[PBEsol on HSE06 geometries] AsGa, point defect C(i), charge 0, spin 1, about Cs symmetry, nucleus: As with 4 Ga at 2.42 to 2.46 Å, 4.91 Å from the atom with the most spin, mean of 2 alike (remark: the isotropic part lacks core polarization; in a test radical the isotropic part was over 25% off the all-electron value): ⁷⁵As isotropic hyperfine coupling constant a_iso = 31.9 MHz, axial hyperfine interaction parameter b for ⁷⁵As (where A∥ = a + 2b) = 5.17 MHz